Computed values

With DFT-PBEsol, we obtain for tetragonal ScCsCl₄ (P4₂/nmc, #137) (+1% equibiaxial strain in (001)) a hole mass (harmonic mean over directions) of 2.072 m_e.
With DFT (LDA), we obtain for tetragonal TiHfSr₂O₆ (I4/m, #87) a hole mass (harmonic mean over directions) of 1.962 m_e.
Calculations on Ta2O5 (Cmmm) with LAK yield a hole mass (harmonic mean over directions) of 2.101 m_e.
With DFT-PBE, we obtain for orthorhombic TaLaO₄ (remark: doubtful) a hole mass (harmonic mean over directions) of 1.401 m_e.
With DFT-r2SCAN, we obtain for triclinic InAlGa₂Y₂N₆ (P1, #1) (+1.6% equibiaxial strain in (001)) a hole mass (harmonic mean over directions) of 1.525 m_e.
With GFN1-xTB (tight binding), we obtain for orthorhombic Ti₃ZrO₈ (Cmmm, #65) a hole mass (harmonic mean over directions) of 0.879 m_e.
Calculations on orthorhombic ZnK₄P₂ (C222₁, #20) (+4.5% equibiaxial strain in (001), other strain components zero) with DFT-r2SCAN (remark: doubtful) yield a hole mass (harmonic mean over directions) of 1.509 m_e.
Calculations on Lu2S2Se (P-3m1) with PBE+D3(BJ) yield a hole mass (harmonic mean over directions) of 1.190 m_e.
Calculations on tetragonal WTeO₆ (P4mm, #99) with LDA+U (remark: doubtful) yield a hole mass (harmonic mean over directions) of 1.393 m_e.
Calculations on trigonal MgCdSSe (P3m1, #156) (uniaxially strained by +0.5% along [11̄00]) with DFT-PBE yield a hole mass (harmonic mean over directions) of 0.422 m_e, an energy relative to the unstrained cell of 0.069 meV/atom and a uniaxial stress, positive in tension of 0.236 GPa.
Calculations on tetragonal TaSbO₅ (I4mm, #107) with PW91 (remark: doubtful) yield a hole mass (harmonic mean over directions) of 1.478 m_e.
Calculations on ScB2N3 (Amm2) (on the lattice of AlB2N3) with revPBE (remark: doubtful) yield a hole mass (harmonic mean over directions) of 1.391 m_e.
With GLLB-SC, we obtain for orthorhombic GaInCu₂O₄ (Pnnm, #58) (+2% equibiaxial strain in (100)) (remark: doubtful) a hole mass (harmonic mean over directions) of 2.912 m_e.
Calculations on ScGaAl2O6 (R3) with RPBE (remark: doubtful) yield a hole mass (harmonic mean over directions) of 4.445 m_e.
Calculations on strontiofluorite (SrF₂) with PBE+D3(BJ) yield a hole mass (harmonic mean over directions) of 2.117 m_e.
With DFT (LDA), we obtain for NaMg4LaBi4 (P2/m) a hole mass (harmonic mean over directions) of 0.288 m_e.